1. AgBiO2 (C2/c): r2SCANh theoretical minimum direct band gap 2.02 eV, ρ_calc 8.03 g/cm³, ΔE vs. competing phases 65 meV atom⁻¹